DFT results

Ca4YSe5 (I4/m); r2SCAN; a-axis lattice constant 9.305 Å; lattice constant c 5.873 Å
In4GaP4As (I-4m2); r2SCAN; a-axis lattice constant 4.134 Å; lattice constant c 29.38 Å